At the PBE level, Si4CSn3 in Pmm2 shows a lattice constant a of 3.922 Å, a lattice constant b of 8.075 Å, a lattice constant c of 5.653 Å, a density of 4.457 g/cm³, a mean distance to the nearest neighbour of 2.313 Å and a mean distance from C to its 4 nearest neighbours of 2.199 Å. According to PBEsol, Li-site Zn (site 1 of 3) in Li₄MoCrO₈ in Amm2 (1/8 substitution) has a lattice constant a of 6.274 Å, a lattice constant b of 5.838 Å, a lattice constant c of 8.576 Å, a mean distance from the doped site to its 4 nearest neighbours of 2.026 Å and a change in volume per atom of 0.685 %. According to PBEsol, Y₂Re₂AlSb in Amm2 has a lattice constant a of 5.636 Å, a lattice constant b of 4.185 Å, a lattice constant c of 10.41 Å, a density of 9.452 g/cm³, a mean distance to the nearest neighbour of 2.715 Å and a shortest distance between two atoms of 2.453 Å. At the r2SCAN level, MgZnGeO₄ in C2/m shows a lattice constant a of 10.37 Å, a lattice constant b of 6.002 Å, a lattice constant c of 4.973 Å, a density of 4.858 g/cm³, a mean distance to the nearest neighbour of 1.853 Å and a β of the conventional cell of 90.12 °. At the PBEsol level, ordered Mg₀.₂₅Zn₀.₇₅O in Amm2 shows a lattice constant a of 3.263 Å, a lattice constant b of 7.797 Å and a lattice constant c of 7.790 Å. According to r2SCAN, Hf5N5O2 in C2/m has a lattice constant a of 10.35 Å, a lattice constant b of 3.051 Å and a lattice constant c of 9.062 Å. At the PBE level, ordered Mg₀.₅Cd₀.₂₅Zn₀.₂₅O in Cm shows a lattice constant a of 12.26 Å, a lattice constant b of 3.367 Å and a lattice constant c of 5.864 Å. At the PBEsol level, ordered Zn₀.₅Cd₀.₅In₂S₄ in I-4m2 shows a lattice constant a of 7.588 Å and a lattice constant c of 10.72 Å. According to PBEsol, FeCoPtNi in P2/m has a lattice constant a of 4.349 Å, a lattice constant b of 2.627 Å, a lattice constant c of 4.406 Å and a β of the conventional cell of 107.9 °. According to PBE, TaNb₂C₃ in Immm has a lattice constant a of 3.167 Å, a lattice constant b of 4.471 Å, a lattice constant c of 9.505 Å, a density of 9.939 g/cm³, a mean distance to the nearest neighbour of 2.231 Å and a shortest distance between two atoms of 2.227 Å. At the PBEsol level, P-site Ge (next to 3 Ba and 6 Li) in LiBaP in P31m (1/9 substitution) shows a lattice constant a of 7.565 Å, a lattice constant c of 4.548 Å, a mean distance from the doped site to its 9 nearest neighbours of 3.018 Å and a change in volume per atom of 0.916 %. According to r2SCAN, ZnS (zinc sulphide) in P3m1 has a lattice constant a of 3.809 Å and a lattice constant c of 24.90 Å. According to PBE, O substituting for N (site 2 of 3) in Sc3InN4 in Fmmm (1 in 16) has a lattice constant a of 6.433 Å, a lattice constant b of 9.121 Å, a lattice constant c of 12.92 Å, a mean distance from the doped site to its 6 nearest neighbours of 2.331 Å and a change in volume per atom of -0.239 %. At the PBE level, Ge-site As (next to 4 Si) in SnSi₂Ge₃ in P3m1 (1/12 substitution) shows a lattice constant a of 4.120 Å, a lattice constant c of 10.04 Å, a mean distance from the doped site to its 4 nearest neighbours of 2.522 Å and a change in volume per atom of 0.564 %. According to r2SCAN, Zr-site Pb in ordered Zr₀.₂₅Ti₀.₇₅N in Pm-3m (1/4 substitution) has a lattice constant a of 4.379 Å, a mean distance from the doped site to its 6 nearest neighbours of 2.237 Å and a change in volume per atom of 2.094 %. According to PBE, La4BiSb in I4mm has a lattice constant a of 4.691 Å and a lattice constant c of 18.39 Å. At the PBEsol level, O-site Cl (site 1 of 2) in ordered Na₀.₅Li₀.₅NbO₃ in R3 (1/24 substitution) shows a lattice constant a of 5.318 Å, a lattice constant c of 15.15 Å, a mean distance from the doped site to its nearest neighbour of 2.373 Å and a change in volume per atom of 3.623 %. According to r2SCAN, As-site Se in AgAlAs₂P₂ in C2 (1/8 substitution) has a lattice constant a of 10.43 Å, a lattice constant b of 4.322 Å, a lattice constant c of 7.291 Å, a mean distance from the doped site to its 4 nearest neighbours of 2.686 Å and a change in volume per atom of 0.308 %. According to PBEsol, Zn-site Al (site 3 of 3) in CoZn₃O₄ in Pm (1/12 substitution) has a lattice constant a of 5.213 Å, a lattice constant b of 3.198 Å, a lattice constant c of 5.584 Å, a mean distance from the doped site to its 4 nearest neighbours of 1.800 Å and a change in volume per atom of -0.327 %. When NiAs (P63/mmc) is measured, a = 3.61, c = 5.02 Å (NiAs type) and the density is 7.78 g/cm³ (nickeline, specific gravity). According to r2SCAN, nickeline (NiAs) in P63/mmc has a lattice constant a of 3.602 Å, a lattice constant c of 5.009 Å, a density of 7.883 g/cm³, a mean distance to the nearest neighbour of 2.428 Å and a shortest distance between two atoms of 2.428 Å. At the PBEsol level, Si-site B in ordered Sn₀.₅Si₀.₁₂₅Ge₀.₃₇₅ in P3m1 (+3% biaxial strain in the (0001) plane (indexed on the ordered cell), 1 in 4) shows a lattice constant a of 4.414 Å, a lattice constant c of 13.83 Å, a mean distance from the doped site to its 4 nearest neighbours of 2.384 Å and a change in volume per atom of -0.816 %. According to r2SCAN+D3(BJ), Nb substituting for Ta (site 2 of 2) in HfZrTa2Te8 in P2/m (1 in 4) has a lattice constant a of 6.628 Å, a lattice constant b of 3.825 Å, a lattice constant c of 13.57 Å, a mean distance from the doped site to its 6 nearest neighbours of 2.824 Å and a change in volume per atom of -0.047 %. Measurements on TiSb2 (I4/mcm) find a = 6.653 Å (Al2Cu type (C16)). According to r2SCAN, TiSb₂ (titanium diantimonide) in I4/mcm has a lattice constant a of 6.703 Å and a lattice constant c of 5.801 Å. At the PBEsol level, Sb-site Te in ordered NaMgSb₀.₅As₀.₅ in Pmma (1/4 substitution) shows a lattice constant a of 6.374 Å, a lattice constant b of 6.371 Å, a lattice constant c of 7.388 Å, a mean distance from the doped site to its 9 nearest neighbours of 3.182 Å and a change in volume per atom of 0.540 %.